Computed values

PET-OMat-S (machine-learned potential) run on Ba4PtPd (space group C2/m, no. 12) (remark: without LO-TO splitting) finished: top optical phonon = 98 cm-1
vdW-DF-cx run on NbIrCoCu (space group F-43m, no. 216) finished: density of states within about 0.2 eV of the Fermi level = 0.371 states/eV per atom, mean Fermi velocity = 3.154 10⁵ m/s
OFR2 run on Al2B5N4P3 (space group Imm2) finished: volume = 10 Å³/atom
SevenNet-l3i5 (machine-learned potential) run on Ti3Cu5 (space group P4/mmm, no. 123) finished: energy of formation = -0.1 eV/atom
MACE-MPA-0 (machine-learned potential) run on ordered Hg2Se0.5S0.5 (space group R-3m, no. 166) finished: lowest optical phonon at the zone centre (negative if imaginary) = -46.79 cm⁻¹
SOGGA run on ordered Cs0.5Rb0.5CdSb0.5P0.5 (space group P-3m1, no. 164), lattice fixed to that of CsRbZn2SbP finished: calculated band gap = 0.0 eV
rev-vdW-DF2 run on LiGaSe2 (space group Ibam, no. 72) finished: energy of formation = -0.8 eV/atom
PET-OMat-S (machine-learned potential) run on Sn2Ge3S2Se3 (space group R3m) (remark: without LO-TO splitting) finished: top optical phonon = 256 cm-1
r²SCAN run on Ba3VN3 (space group Cmcm, no. 63) finished: volume = 22 Å³/atom
HSE06 run on SrPbTe2 (space group P4/mmm, no. 123), lattice fixed to that of CaPbTe2 finished: calculated band gap = 1.4 eV
SevenNet-0 (machine-learned potential) run on Ti2Co2Al (space group Immm, no. 71) finished: energy of formation = -0.5 eV/atom
PBEsol run on Ge5Se7 (space group C2/m, no. 12), lattice fixed to that of Sn5Se7 (remark: doubtful: the average over energy may be far from the value at the Fermi level itself, and can even change the other way) finished: density of states within about 0.4 eV of the Fermi level = 0.384 states/eV per atom
OFR2 run on TaIr3 (space group R-3m, no. 166) finished: calculated band gap = 0.0 eV
PBEsol run on Fe2Ir2Pd3 (space group R3m, no. 160) finished: volume = 14 Å³/atom
HSE06 run on Zn3InAlSe6 (space group R3, no. 146) finished: calculated band gap = 2.3 eV
SG4 run on V9Ir (space group C2/m, no. 12) finished: volume = 13 Å³/atom